Simulation summary

Q: What does DFT (r2SCAN) give for amorphous Co0.54Fe0.26B0.2 (remark: a learned potential made the glass)?
A: The density is 8.016 g/cm³, the mean coordination is 12.2, the mean bond length is 2.429 Å and the formation energy is 0.0132 eV/atom.